Computed values

Cu in Fm-3m
functional: WC
remark: doubtful
longitudinal acoustic velocity (polycrystalline average): 5.225 km s⁻¹
aggregate shear-wave velocity V$_S$: 2.515 km s⁻¹
Debye temperature Θ$_D$ from the average sound velocity: 374.4 K
experiment: longitudinal speed of sound = 4.76 km/s (293 K, ultrasonic), transverse speed of sound = 2250 m/s (polycrystal, ultrasonic), Debye temperature = 345 K (0 K, from elastic constants)